Computed values

According to HSE06@PBE, Zn2GeSiN4 (space group P21) (+1% biaxial strain in the (001) plane, other dimensions held) has a calculated band gap of 4.17 eV.
At the SevenNet-l3i5+D3(BJ) (machine-learned potential) level, Al5P2As3 (space group R3m) shows a formation enthalpy of -0.50 eV/atom.
At the MACE-MPA-0 (machine-learned potential) level, an isolated sheet of platinum disulfide (lattice fixed to that of PtSe2) (remark: without LO-TO splitting) shows an ω_max(Γ) of 309 1/cm.
At the mBJ level, ferroelectric orthorhombic zirconia (+2% equibiaxial strain in (100)) shows a hole effective mass (harmonic mean over directions) of 2.056 m_0.
According to WC, Al2NiCo (space group P2/m) (-0.75% equibiaxial strain in (010)) has a net magnetic moment μ of 0.14 μB per atom.
According to HSE06, ScGe2TaO6 (space group Fm-3m) has a calculated Eg^dir of 2.788 eV.
According to PBEsol, Ni2Fe3 (space group P4/mmm) (-1% equibiaxial strain in (001)) has a density of states within about 0.2 eV of the Fermi energy of 0.698 states/eV per atom, a spin polarization around the Fermi energy of -8.17 %, a maximum site-projected spin moment of 2.426 Bohr magnetons and an average in-plane stress (tensile positive) of -3.378 GPa. When unstrained Fe0.6Ni0.4 (alloy, Fm-3m) is measured, the ordered moment is 2.44 μB (polycrystal, for Fe, 298 K, disordered, neutron scattering).
At the EAM (force field) level, CaF2-type platinum dialuminide (remark: without LO-TO splitting) shows an ω_max(Γ) of 245 1/cm.